According to LDA, La3AlO6 (lanthanum aluminum oxide) (#155) has a calculated smallest direct gap of 3.549 eV.